Task: estimate the GGA-PBEsol result for Zr5Sb3S (P63/mcm) (r2SCAN structure).
Answer: ρ₀λ product along a (constant mean free path approximation) 32.1 ×10⁻¹⁶ Ω m², ρλ along the c axis at constant λ 15.2 ×10⁻¹⁶ Ω m² and ρ×λ figure of merit (constant mean free path, from the isotropic average of the conductivity tensor) 23.4 ×10⁻¹⁶ Ω m²

Q: What does LAK give for Nb1 Te4 (P4/mcc, No. 124) (geometry optimized at the r²SCAN level) (remark: without dispersion, so weakly bound layers or chains may lie too far apart)?
A: The ρ₀λ product along a (constant mean free path approximation) is 72.8 ×10⁻¹⁶ Ω m², the ρλ along the c axis at constant λ is 23.1 ×10⁻¹⁶ Ω m² and the ρ×λ figure of merit (constant mean free path, from the isotropic average of the conductivity tensor) is 42.4 ×10⁻¹⁶ Ω m².

Q: What does GGA-PBEsol give for B2 ScCd (geometry optimized at the r²SCAN level)?
A: The ρλ at constant λ is 11.5 ×10⁻¹⁶ Ω m².

Task: estimate the HSE result for As2 Ni4 Y1 (P42/mnm, No. 136) (geometry optimized at the r²SCAN level).
Answer: ρ₀λ product along a (constant mean free path approximation) 15.2 ×10⁻¹⁶ Ω m², ρλ along the c axis at constant λ 17.4 ×10⁻¹⁶ Ω m² and ρ×λ figure of merit (constant mean free path, from the isotropic average of the conductivity tensor) 15.9 ×10⁻¹⁶ Ω m²

Task: estimate the r²SCAN result for CsCl-type ScCu (remark: not checked against measurements).
Answer: ρλ at constant λ 9.32 ×10⁻¹⁶ Ω m²

Q: What does HSE give for Nb1 P1 Se1 (Immm, No. 71) (r2SCAN-relaxed structure, a < b < c)?
A: The ρ₀λ product along a (constant mean free path approximation) is 25.4 ×10⁻¹⁶ Ω m², the ρ₀λ product along b (constant mean free path approximation) is 22.9 ×10⁻¹⁶ Ω m², the ρλ along the c axis at constant λ is 60.0 ×10⁻¹⁶ Ω m² and the ρ×λ figure of merit (constant mean free path, from the isotropic average of the conductivity tensor) is 30.1 ×10⁻¹⁶ Ω m².

Task: estimate the HSE result for Co2Al9 (P21/c) (r2SCAN structure, axes a < b < c).
Answer: ρ×λ figure of merit (constant mean free path, from the isotropic average of the conductivity tensor) 27.4 ×10⁻¹⁶ Ω m²

Q: What does r²SCAN give for Ba1 Ge2 Ru2 (Fddd, No. 70) (r2SCAN-relaxed structure, a < b < c)?
A: The ρ₀λ product along a (constant mean free path approximation) is 53.8 ×10⁻¹⁶ Ω m², the ρ₀λ product along b (constant mean free path approximation) is 37.6 ×10⁻¹⁶ Ω m², the ρλ along the c axis at constant λ is 95.1 ×10⁻¹⁶ Ω m² and the ρ×λ figure of merit (constant mean free path, from the isotropic average of the conductivity tensor) is 53.9 ×10⁻¹⁶ Ω m².

Q: What does HSE give for Ge2 Pd2 Sr1 (I4/mmm, No. 139) (geometry optimized at the r²SCAN level)?
A: The ρ₀λ product along a (constant mean free path approximation) is 11.0 ×10⁻¹⁶ Ω m², the ρλ along the c axis at constant λ is 11.7 ×10⁻¹⁶ Ω m² and the ρ×λ figure of merit (constant mean free path, from the isotropic average of the conductivity tensor) is 11.2 ×10⁻¹⁶ Ω m².

Task: estimate the LAK result for La1 Mg3 (Fm-3m, No. 225) (geometry optimized at the r²SCAN level).
Answer: ρλ at constant λ 17.9 ×10⁻¹⁶ Ω m²

Task: estimate the GGA-PBEsol result for Sb3 Se1 Zr5 (P63/mcm, No. 193) (geometry optimized at the r²SCAN level).
Answer: ρ₀λ product along a (constant mean free path approximation) 24.8 ×10⁻¹⁶ Ω m², ρλ along the c axis at constant λ 13.5 ×10⁻¹⁶ Ω m² and ρ×λ figure of merit (constant mean free path, from the isotropic average of the conductivity tensor) 19.4 ×10⁻¹⁶ Ω m²

Q: What does r²SCAN give for B3 Re7 (P63mc, No. 186) (geometry optimized at the r²SCAN level)?
A: The ρ₀λ product along a (constant mean free path approximation) is 16.8 ×10⁻¹⁶ Ω m², the ρλ along the c axis at constant λ is 14.1 ×10⁻¹⁶ Ω m² and the ρ×λ figure of merit (constant mean free path, from the isotropic average of the conductivity tensor) is 15.8 ×10⁻¹⁶ Ω m².

Task: estimate the RPBE result for β-WB (remark: not checked against measurements).
Answer: ρ₀λ product along a (constant mean free path approximation) 8.67 ×10⁻¹⁶ Ω m², ρ₀λ product along b (constant mean free path approximation) 7.60 ×10⁻¹⁶ Ω m², ρλ along the c axis at constant λ 5.80 ×10⁻¹⁶ Ω m² and (ρ₀λ)_avg, average over transport directions, constant mean free path 7.15 ×10⁻¹⁶ Ω m²

Task: estimate the LAK result for Pd2 Zr1 (I4/mmm, No. 139) (geometry optimized at the r²SCAN level) (remark: the lattice has imaginary phonons at 295 K in one or more functionals).
Answer: ρ₀λ product along a (constant mean free path approximation) 11.4 ×10⁻¹⁶ Ω m², ρλ along the c axis at constant λ 22.4 ×10⁻¹⁶ Ω m² and ρ×λ figure of merit (constant mean free path, from the isotropic average of the conductivity tensor) 13.6 ×10⁻¹⁶ Ω m²

Q: What does LAK give for hexagonal close-packed Pb (remark: not checked against measurements; the lattice has imaginary phonons at 295 K in one or more functionals)?
A: The ρ₀λ product along a (constant mean free path approximation) is 9.10 ×10⁻¹⁶ Ω m², the ρλ along the c axis at constant λ is 7.91 ×10⁻¹⁶ Ω m² and the (ρ₀λ)_avg, average over transport directions, constant mean free path is 8.66 ×10⁻¹⁶ Ω m².

Q: What does HSE give for Ag1 Lu1 Pb1 (P-62m, No. 189) (geometry optimized at the r²SCAN level)?
A: The ρ₀λ product along a (constant mean free path approximation) is 135 ×10⁻¹⁶ Ω m², the ρλ along the c axis at constant λ is 59.3 ×10⁻¹⁶ Ω m² and the ρ×λ figure of merit (constant mean free path, from the isotropic average of the conductivity tensor) is 94.7 ×10⁻¹⁶ Ω m².

Q: What does HSE give for Hf1 Ni1 P1 (Pnma, No. 62) (r2SCAN-relaxed structure, b < a < c)?
A: The ρ₀λ product along a (constant mean free path approximation) is 16.4 ×10⁻¹⁶ Ω m², the ρ₀λ product along b (constant mean free path approximation) is 29.1 ×10⁻¹⁶ Ω m², the ρλ along the c axis at constant λ is 25.5 ×10⁻¹⁶ Ω m² and the ρ×λ figure of merit (constant mean free path, from the isotropic average of the conductivity tensor) is 22.3 ×10⁻¹⁶ Ω m².

Q: What does r²SCAN + SOC give for In3 S4 (Fd-3m, No. 227) (geometry optimized at the r²SCAN level)?
A: The ρλ at constant λ is 23.8 ×10⁻¹⁶ Ω m².

Q: What does HSE give for Heusler LiAg2In (geometry optimized at the r²SCAN level)?
A: The ρλ at constant λ is 9.48 ×10⁻¹⁶ Ω m².

Task: estimate the r²SCAN + SOC result for A15 Nb3Si (Pm-3n, No. 223) (geometry optimized at the r²SCAN level) (remark: the lattice has imaginary phonons at 295 K in one or more functionals).
Answer: ρλ at constant λ 9.61 ×10⁻¹⁶ Ω m²

Task: estimate the HSE result for Ta2Si (I4/mcm) (remark: not checked against measurements).
Answer: ρ₀λ product along a (constant mean free path approximation) 18.1 ×10⁻¹⁶ Ω m², ρλ along the c axis at constant λ 14.0 ×10⁻¹⁶ Ω m² and (ρ₀λ)_avg, average over transport directions, constant mean free path 16.5 ×10⁻¹⁶ Ω m²

Q: What does r²SCAN give for MgZn2-type CaCd2 (geometry optimized at the r²SCAN level)?
A: The ρ₀λ product along a (constant mean free path approximation) is 18.6 ×10⁻¹⁶ Ω m², the ρλ along the c axis at constant λ is 18.2 ×10⁻¹⁶ Ω m² and the ρ×λ figure of merit (constant mean free path, from the isotropic average of the conductivity tensor) is 18.5 ×10⁻¹⁶ Ω m².

Q: What does HSE give for C2 Mo1 Y1 (Pnma, No. 62) (r2SCAN-relaxed structure, b < a < c)?
A: The ρ₀λ product along a (constant mean free path approximation) is 29.8 ×10⁻¹⁶ Ω m², the ρ₀λ product along b (constant mean free path approximation) is 17.6 ×10⁻¹⁶ Ω m², the ρλ along the c axis at constant λ is 22.2 ×10⁻¹⁶ Ω m² and the ρ×λ figure of merit (constant mean free path, from the isotropic average of the conductivity tensor) is 22.1 ×10⁻¹⁶ Ω m².

Task: estimate the HSE result for Ba1 Pd5 (P6/mmm, No. 191) (geometry optimized at the r²SCAN level).
Answer: ρ₀λ product along a (constant mean free path approximation) 16.3 ×10⁻¹⁶ Ω m², ρλ along the c axis at constant λ 8.63 ×10⁻¹⁶ Ω m² and ρ×λ figure of merit (constant mean free path, from the isotropic average of the conductivity tensor) 12.6 ×10⁻¹⁶ Ω m²

Q: What does r²SCAN give for Cd3 Y1 (Fm-3m, No. 225) (geometry optimized at the r²SCAN level)?
A: The ρλ at constant λ is 15.5 ×10⁻¹⁶ Ω m².

Task: estimate the GGA-PBEsol result for Bi8 I3 Pt5 (C2/m, No. 12) (r²SCAN geometry, b < c < a setting) (remark: without dispersion, so weakly bound layers or chains may lie too far apart).
Answer: ρ×λ figure of merit (constant mean free path, from the isotropic average of the conductivity tensor) 49.8 ×10⁻¹⁶ Ω m²

Q: What does LAK give for Bi2 O4 Pd1 (I4cm, No. 108) (geometry optimized at the r²SCAN level) (remark: it has a gap, or nearly one, in some functional, so may be no metal)?
A: The ρ₀λ product along a (constant mean free path approximation) is 102 ×10⁻¹⁶ Ω m², the ρλ along the c axis at constant λ is 71.4 ×10⁻¹⁶ Ω m² and the ρ×λ figure of merit (constant mean free path, from the isotropic average of the conductivity tensor) is 89.2 ×10⁻¹⁶ Ω m².

Task: estimate the r²SCAN + SOC result for Li1 Mg1 Pd1 Sn1 (F-43m, No. 216) (geometry optimized at the r²SCAN level).
Answer: ρλ at constant λ 12.2 ×10⁻¹⁶ Ω m²

Task: estimate the GGA-PBEsol result for pyrite-type RhSe2 (geometry optimized at the r²SCAN level).
Answer: ρλ at constant λ 12.3 ×10⁻¹⁶ Ω m²

Task: estimate the r²SCAN + SOC result for La3Cu4P4O2 (I4/mmm) (r2SCAN structure).
Answer: ρ₀λ product along a (constant mean free path approximation) 24.3 ×10⁻¹⁶ Ω m², ρλ along the c axis at constant λ 138 ×10⁻¹⁶ Ω m² and ρ×λ figure of merit (constant mean free path, from the isotropic average of the conductivity tensor) 33.5 ×10⁻¹⁶ Ω m²

Q: What does r²SCAN + SOC give for Td-TaIrTe4 (r2SCAN-relaxed structure, a < b < c) (remark: without dispersion, so weakly bound layers or chains may lie too far apart; its Fermi surface is small, so slight doping could change this greatly)?
A: The ρ₀λ product along a (constant mean free path approximation) is 117 ×10⁻¹⁶ Ω m², the ρ₀λ product along b (constant mean free path approximation) is 2500 ×10⁻¹⁶ Ω m², the ρλ along the c axis at constant λ is 992 ×10⁻¹⁶ Ω m² and the ρ×λ figure of merit (constant mean free path, from the isotropic average of the conductivity tensor) is 300 ×10⁻¹⁶ Ω m².

Q: What does r²SCAN give for Y2Ni3Si5 (Ibam) (r2SCAN structure, axes c < a < b)?
A: The ρ₀λ product along a (constant mean free path approximation) is 35.7 ×10⁻¹⁶ Ω m², the ρ₀λ product along b (constant mean free path approximation) is 22.0 ×10⁻¹⁶ Ω m², the ρλ along the c axis at constant λ is 19.3 ×10⁻¹⁶ Ω m² and the ρ×λ figure of merit (constant mean free path, from the isotropic average of the conductivity tensor) is 23.9 ×10⁻¹⁶ Ω m².